Formula	Theory	Remark	Gate dielectric density [g/cm³]	Electronic contribution to the insulator's dielectric constant
silicon nitride deposited on germanium	DFT-r2SCAN	a learned potential made the glass; this method failed its lab check	2.773	3.871